DFT results

Within HSE06, B2 VRu (Pm3̄m, #221) (+1.5% (110) biaxial strain) is found to have a DOS near E_F (about ±0.2 eV) of 1.147 states/eV per atom, a mean magnitude of the group velocity on the Fermi surface of 4.062 10⁵ m/s, an E(ε) − E(0) of 3.311 meV per atom and an average in-plane stress (tensile positive) of 3.837 GPa.
TaNi₃ (Pm3̄m, #221) was studied in WC, where its DOS near E_F (about ±0.2 eV) equals 1.978 states/eV per atom and its mean magnitude of the group velocity on the Fermi surface equals 1.383 10⁵ m/s.
TaZr₂ (P6/mmm, #191) was studied in HSE06, where its DOS near E_F (about ±0.2 eV) equals 0.876 states/eV per atom, its mean magnitude of the group velocity on the Fermi surface equals 4.323 10⁵ m/s, its Hill-averaged shear modulus G_H equals 45.73 GPa, its E_Hill equals 122.6 GPa, its elastic constant C11 equals 183.9 GPa and its elastic constant C12 equals 126.3 GPa.
Within r2SCAN, GdAu₂Si₂ (I4/mmm, #139) is found to have a DOS near E_F (about ±0.2 eV) of 0.243 states/eV per atom, a spin polarisation near the Fermi level of -4.99 % and a maximum local spin moment of 7.067 μB.
MoPt2 (Immm) was studied in OFR2, where its DOS near E_F (about ±0.2 eV) equals 0.621 states/eV per atom and its mean magnitude of the group velocity on the Fermi surface equals 5.249 10⁵ m/s.
Mo₂Sn₃Si (Fmm2, #42) was studied in BEEF-vdW, where its DOS near E_F (about ±0.2 eV) equals 0.447 states/eV per atom.
SrCuO₂ (Cmcm, #63) ((010) biaxial strain, ε_∥ = -3%, ε_⊥ = 0) was studied in WC (remark: doubtful: a missing or small moment may come from starting with too little spin, or none), where its DOS near E_F (about ±0.2 eV) equals 0.170 states/eV per atom.
Within LAK, fluorite-type platinum dialuminide (Fm3̄m, #225) (-2.4% axial strain in the [001] direction) is found to have a DOS near E_F (about ±0.2 eV) of 0.377 states/eV per atom, a mean magnitude of the group velocity on the Fermi surface of 10.31 10⁵ m/s, an E(ε) − E(0) of 3.154 meV per atom and a uniaxial stress σ (positive in tension) of -2.462 GPa.